Calculated properties

When Sn₂SSe₂Te (Imm2, orthorhombic) is calculated with GGA-PBEsol, the unit cell dimension a is 7.432 angstrom, the b lattice parameter is 7.991 angstrom, the c is 10.91 angstrom, the density is 5.687 g cm⁻³, the average nearest-neighbor distance ⟨dNN⟩ is 2.687 angstrom and the closest atom–atom distance is 2.575 angstrom.

When the (110) Ti₃NbRu₄ surface (P4/mmm, tetragonal) (8.7 Å thick) is calculated with HSE, the WF is 4.59 eV.

When the (11-20) LiTiTe₂ surface (P-3m1, trigonal) (9.7 Å thick) is calculated with r²SCAN, the surface formation energy is 0.45 J/m².

We ran r²SCAN on La on the Ca site in Sr₂Ca₆Ir (Fm-3m, cubic) (1/24 substitution) and found that its electronic DOS in a window of about ±0.4 eV centered on the Fermi energy is 0.881 states/eV per atom.

We ran GGA-PBEsol on the (100) La₂Pd₂Te surface (P4/mbm, tetragonal) (3.9 Å thick) and found that its WF is 3.54 eV.

We ran HSE on defect chalcopyrite zinc aluminum telluride and found that its computed widest DOS gap near the Fermi level EF is 2.547 eV and its computed HOMO-LUMO gap is 2.547 eV.

When Cd on the In site (site 2 of 4) in In₄N₃P (P3m1, trigonal) (1/16 substitution) is calculated with GGA-PBEsol (remark: doubtful), the energy of substitution is 0.80 eV.

We ran LDA on a neutral Ti vacancy (12-fold site) in Ti6CoS2 (P31m) (27-atom cell, from the pure elements) (remark: doubtful: it includes the strain energy of another functional's geometry) and found that its defect formation enthalpy ΔHf is 2.60 eV.